r2SCAN+U+rVV10 gives Br2 Cl1 Mn1 Tl1 [P4/mmm] a Vzz at the Br nucleus of 16.7 ×10²¹ V/m², a (Vxx − Vyy)/Vzz at the Br site of 0.15, a size of the Br NMR quadrupolar coupling CQ of 124 MHz, a frequency of the uppermost Br NQR line of 62.4 MHz, a Vzz at the Cl nucleus of 10.4 ×10²¹ V/m² and a (Vxx − Vyy)/Vzz at the Cl site of 0.00.
r²SCAN gives cobalt iron nitride (CoFeN2) [R3m] a shear modulus μ of 49.8 GPa, an E of 133 GPa, a negative ratio of transverse to axial strain of 0.34, a crystal density of 5.79 g/cc, a bulk modulus of 135 GPa and an elastic anisotropy index Aᵁ of 0.91.
r²SCAN gives Cu2Ag5 intermetallic [I4/mmm] an average Cu Bader charge of 0.05 e and an average Ag Bader charge of -0.02 e.
r2SCAN+U+rVV10 shifted to the HSE06 gap predicts that Br1 Cl2 Ni1 [P-1] has a refractive index at 589 nm approximately along c* of 1.82, a 589 nm index of refraction with vibration direction approximately normal to (100) of 1.94 and a principal refractive index at 589 nm (6° from b) of 2.16.
r2SCAN+rVV10 gives rubidium indium gallium bromide (Rb2InGaBr6) [Fm-3m] a Vzz at the Rb nucleus of 0.00 ×10²¹ V/m², a Vzz at the In nucleus of 0.00 ×10²¹ V/m², a Vzz at the Ga nucleus of 0.00 ×10²¹ V/m², a Vzz at the Br nucleus of 28.0 ×10²¹ V/m², a (Vxx − Vyy)/Vzz at the Br site of 0.00 and a size of the Br NMR quadrupolar coupling CQ of 209 MHz.
r²SCAN predicts that VCoIrAl intermetallic [F-43m] has a N(EF) of 0.25 per eV per atom.
r²SCAN predicts that Er2Ni2Ga intermetallic [Immm] has a N(EF) of 0.53 per eV per atom.
r²SCAN predicts that I1 K1 O6 Rh1 [P312] has a nearest-neighbour I–O distance of 1.91 Å, a nearest-neighbour Rh–O distance of 1.99 Å and a nearest-neighbour K–O distance of 2.74 Å.
r2SCAN+rVV10 predicts that LaSCl [P21/c] has a formation energy of -2.68 eV atom⁻¹.
r2SCAN+rVV10 predicts that calcium silver antimonide (CaAgSb) [F-43m] has a splitting of the top two valence bands of 0.00 eV.
r2SCAN shifted to the HSE06 gap gives zirconium titanium oxide (Zr5Ti7O24) [Pc] a long-wavelength refractive index of 2.27, a high-frequency dielectric constant of 5.13, a refractive index at 589 nm of 2.33, a long-wavelength refractive-index anisotropy of 0.145, a birefringence at a wavelength of 589 nm of 0.162 and an Abbe number Vd of 27.
r²SCAN gives yttrium rhodium antimonide (YRh2Sb2) [P4/nmm] a formation energy of -0.80 eV atom⁻¹.
r²SCAN gives Co3Ir intermetallic [I4/mmm] a hyperbolic bandwidth of 0.00 eV and an average interband contribution to Im(ε) in the 800–2500 nm range of 39.
r2SCAN+rVV10 gives barium palladium sulfide (Ba6PdS5) [C2/m] an incompressibility of 44 GPa.
r²SCAN predicts that calcium palladium zinc antimonide (CaPd4ZnSb2) [R-3m] has an optical reflectivity R at 450 nm of 42 %, an optical reflectivity R at 550 nm of 53 %, an optical reflectivity R at 633 nm of 55 % and an optical reflectivity R at 650 nm of 55 %.
r²SCAN predicts that TiNbZn6 intermetallic [P4/mmm] has a nearest-neighbour Ti–Zn distance of 2.75 Å, a first-neighbor distance r(Zn–Zn) of 2.75 Å and a nearest-neighbour Nb–Zn distance of 2.76 Å.
r²SCAN gives rubidium scandium oxide (RbScO2) [P63/mmc] a me* (DOS) of 1.6 m₀, a CB effective density of states at 300 K of 4.9e+19 per cm³, an energy separation to the next conduction band of 0.43 eV, a hole effective mass of 3.1 m₀, a density of states effective mass of holes of 10 m₀ and a Nv at 300 K of 8.3e+20 per cm³.
r²SCAN predicts that As1 O8 Sc2 V1 [I-4m2] has a rate of change of the band gap with pressure of 7.3 meV/GPa, a calculated slope of Eg versus the natural logarithm of volume of -1.17 eV, a calculated change in the smallest direct energy gap per unit volumetric strain of -1.17 eV and a bulk modulus of 161 GPa.
r2SCAN+rVV10 predicts that As1 La4 P2 Te1 [P2/m] has a formation energy of -1.87 eV atom⁻¹.
r²SCAN gives Sc2Hf2Ir3 intermetallic [R-3m] an incompressibility of 160 GPa.
HSE06 gives strontium bismuth copper sulfide (SrBiCuS3) [P21/m] a calculated band-gap energy of 1.87 eV.
r²SCAN predicts that MgAg4Au2 intermetallic [P1] has a plasma frequency of 6.75 eV, an rms band velocity at the Fermi level of 10.6 ×10⁵ m/s, a resistivity–mean free path product (ρλ) of 12.0 ×10⁻¹⁶ Ω m², a minimum unscreened plasma frequency of 6.36 eV, a largest principal plasma frequency of 7.03 eV and a resistivity–mean free path product along the best axis of 11.2 ×10⁻¹⁶ Ω m².
r²SCAN predicts that chromium cobalt gallium carbide (CrCo2GaC) [P4/mmm] has a magnetic moment per atom of 0.74 μB per atom.
r²SCAN gives Li3Al3SiO8 [R-3m] a calculated band-gap energy of 7.21 eV.
r2SCAN+rVV10 gives CaBi [P4/mmm] a 6s-projected electron count per Bi site in the occupied bands of 1.9, a normalized first moment of the occupied Bi 6s projected density of states about EF of -10.92 eV, a 6p-projected electron count per Bi site in the occupied bands of 4.3 and a normalized first moment of the occupied Bi 6p projected density of states about EF of -2.45 eV.
r2SCAN+U gives strontium silver iron oxide (Sr3AgFe2O8) [Pmm2] a magnetic moment per atom of 0.00 μB per atom.
r2SCAN+rVV10 predicts that Cl2 I4 Pa1 Rb2 [C2/m] has a formation energy of -1.75 eV atom⁻¹.
r²SCAN predicts that MgNb2Rh3 intermetallic [P4/mmm] has a nearest-neighbour Nb–Rh distance of 2.70 Å and a nearest-neighbour Mg–Rh distance of 2.72 Å.
r²SCAN gives Nb8Ni2PdSb4 [I-42m] a CIELAB lightness of 78, an a* (CIELAB colour) of -1, a CIELAB b* of 1 and a CIELAB chroma C* of 1.
HSE06 gives cesium thallium neptunium oxide (Cs3TlNp2O9) [P-3m1] a calculated band-gap energy of 2.22 eV.
r²SCAN predicts that As2 O8 Rb1 Sb1 [R-3] has a cell volume per atom of 16.0 Å3/atom.
r2SCAN+U gives sodium cerium nickel fluoride (Na2CeNiF8) [P-1] a ΔE to next VB (same spin) of 0.10 eV.